bare InP (110) substrate, S atom (bonded to 2 H, and to In of the surface) of intact adsorbed H2S, surface coverage 0.68 nm⁻² by r²SCAN ΔSCF on r²SCAN+rVV10 geometries (remark: not checked against measurements) → S 2p3/2 XPS peak shift in binding energy, referenced to S with 2 bonded H neighbours in H2S vapour -1.82 eV, S 2p3/2 XPS shift due to initial-state effects, relative to S with 2 bonded H neighbors in H2S vapor 1.24 eV, screening contribution to the S 2p3/2 binding energy shift with respect to S bound to 2 H atoms in gaseous H2S -3.06 eV